| crystal | space group | system | theory | remark | result |
|---|---|---|---|---|---|
| Al3GaP2As2 | Amm2 | +1.6% axial strain along [100] at fixed cross-section | hybrid DFT (HSE06) | - | computed smallest direct gap 2.066 eV |
| L12 CrPd3 | Pm-3m | - | r2SCAN+rVV10 | not the ground state | volume 15 Å³ per atom |
| HfCu4Al3 | P4/mmm | - | DFT-PBEsol | - | bulk modulus 136 GPa |
| Cd3Sn3S4Se2 | P3m1 | - | DFT (r2SCAN) | - | bulk modulus 66 GPa |
| TlHI2 | I4/mcm | - | DFT-PBEsol | - | mean electron mass 0.23 electron masses |
| BaAgSeF | P4/nmm | - | PET-MAD-S 1.6 (machine-learned potential) | - | energy of formation -2.3 eV per atom |
| Cd5HgZn2Se8 | P3m1 | - | DFT (r2SCAN) | - | lowest optical phonon at the zone centre (negative if imaginary) 15.93 cm⁻¹; mean lattice thermal conductivity at 300 K 1.662 W/(m K); lattice thermal conductivity across the c axis at 300 K 1.929 W/(m K); lattice thermal conductivity along the c axis at 300 K 1.129 W/(m K); mean lattice thermal conductivity at 300 K with a single isotope of each element 1.682 W/(m K) |
| Mg3AgCu2 | P4/mmm | - | DFT (r2SCAN) | - | energy of formation -0.1 eV per atom |
| MgBe2Se3 | Cc | - | DFT (LDA) | doubtful: it includes the strain energy of another functional's geometry | energy of formation -0.9 eV per atom |
| Hf2N2S | P63/mmc | - | DFT-PBEsol | - | elastic constant C13 107.9 GPa; elastic constant C33 284.8 GPa; elastic constant C44 87.29 GPa; Poisson's ratio (Hill average) 0.309; longitudinal speed of sound in a polycrystal 5.397 km/s; transverse speed of sound in a polycrystal 2.835 km/s |
| Sn3PO4F3 | R3 | - | DFT (r2SCAN) | - | static permittivity 16 |
| Ca4Pt | P2/m | - | DFT-PBEsol | - | volume 35 Å³ per atom |